First-principles data

compound & case & theory & remark & result \\
\hline
amorphous Ga-Zn-O with Ga:Zn = 1:2 & Zn atom (bonded to 4 O; to 3 O without the defect; 2.68 Å from the defect) at interstitial H (charge -1; as a hydroxyl; nearest metals Ga at 2.4 Å, Zn at 2.5 Å, Zn at 2.5 Å, Zn at 2.7 Å and Zn at 2.7 Å) & r2SCAN meta-GGA & such values missed their lab check; a learned potential made the glass; metals trap two of the electrons, and in HSE06 such forms are almost never as stable as charge +1; includes a lasting rearrangement of the glass & C_Q(⁶⁷Zn) 24.5 MHz; η_Q 0.64 \\
amorphous oxide with a metal composition of In:Ga:Zn = 2:1:3 & Zn atom (bonded to 4 O; 3.99 Å from the defect) at an O vacancy holding one H (charge -1; as H on metal; the missing O was bonded to 1 In and 2 Zn; nearest metals Zn at 1.2 Å, In at 1.8 Å, Zn at 2.0 Å, Zn at 3.2 Å and Zn at 3.3 Å) & LAK on r²SCAN geometries & such values missed their lab check; a learned potential made the glass; it may ionize in a larger cell; metals trap two of the electrons, and in HSE06 such forms are almost never as stable as charge +1 & C_Q(⁶⁷Zn) 31.5 MHz \\
amorphous In-Zn-O with In:Zn = 1:5 & Zn atom (bonded to 4 O at 1.92 to 1.98 Å) (the lower in coupling of 2 such), defect-free quenched configuration #3 & r²SCAN with semicore states & such values missed their lab check; a learned potential made the glass & C_Q(⁶⁷Zn) 12.1 MHz \\
amorphous Ga-Zn oxide (Ga:Zn = 1:1) & Zn atom (bonded to 5 O; 2.75 Å from the defect) at interstitial H (charge -1; as H on metal; nearest metals Zn at 1.7 Å, Ga at 1.8 Å, Zn at 2.6 Å, Ga at 2.7 Å and Zn at 2.7 Å) & LAK on r²SCAN geometries & such values missed their lab check; a learned potential made the glass; usually not the lowest form at this charge; the sign means little, as η is near 1 & C_Q(⁶⁷Zn) 13.2 MHz \\
amorphous In-Zn-O with In:Zn = 1:2 & Zn atom (bonded to 4 O; 2.83 Å from the defect) at interstitial H (charge -1; as a hydroxyl; nearest metals Zn at 2.5 Å, Zn at 2.7 Å, In at 2.8 Å, Zn at 2.8 Å and In at 3.1 Å) & LAK on r²SCAN geometries & such values missed their lab check; a learned potential made the glass; it may ionize in a larger cell; metals trap two of the electrons, and in HSE06 such forms are almost never as stable as charge +1; includes a lasting rearrangement of the glass & C_Q(⁶⁷Zn) -25.2 MHz \\
amorphous oxide with a metal composition of In:Ga:Zn = 1:3:6 & Zn atom (with a share of the trapped electrons; neighbours O at 1.98 and 2.07 Å; H at 1.69 Å; nearest metal Ga at 2.58 Å; 1.67 Å from the defect) at an O vacancy with one H 2.9 Å away (charge -1; as H on metal; the missing O was bonded to 1 Ga and 3 Zn; the metals nearest to the vacant site are Zn at 1.7 Å, Ga at 1.7 Å, Zn at 1.7 Å, Zn at 2.6 Å and Zn at 2.9 Å) & HSE06 on r²SCAN geometries & such values missed their lab check; a learned potential made the glass; metals trap two of the electrons, and in HSE06 such forms are almost never as stable as charge +1 & C_Q(⁶⁷Zn) 17.3 MHz; η_Q 0.62 \\
amorphous Ga-Zn-O with Ga:Zn = 1:5 & Zn atom (bonded to 4 O; 3.45 Å from the defect) at interstitial H (charge -1; as H on metal; nearest metals Zn at 1.6 Å, Zn at 1.7 Å, Ga at 3.3 Å, Zn at 3.4 Å and Zn at 3.5 Å) & HSE06 on r²SCAN geometries & such values missed their lab check; a learned potential made the glass; usually not the lowest form at this charge; includes a lasting rearrangement of the glass; the sign means little, as η is near 1 & C_Q(⁶⁷Zn) 22.9 MHz \\